Calculated properties

HSE06 gives an Al dopant on a Si site paired with K in an interstitial position in alpha-quartz silica (lowest formation energy configuration for each q) (remark: the supercell may bias an open shell's anisotropy; depends on the cell's size; not checked against measurements) a change in formation energy at a hydrostatic volume change of -1.5% (charge +1, Fermi level at the valence band top) of 128 meV, a change in formation energy at a hydrostatic volume change of +1.5% (charge +1, Fermi level at the valence band top) of -113 meV, a change in formation energy at -2% biaxial strain in the (001) plane (charge +1, Fermi level at the valence band top) of 400 meV, a change in formation energy at +2% biaxial strain in the (001) plane (charge +1, Fermi level at the valence band top) of -313 meV, a change in formation energy at -1% strain under uniaxial stress along [100] in the most favourable orientation (charge +1, Fermi level at the valence band top) of 34 meV and a change in formation energy at +1% strain under uniaxial stress along [100] in the most favourable orientation (charge +1, Fermi level at the valence band top) of -103 meV.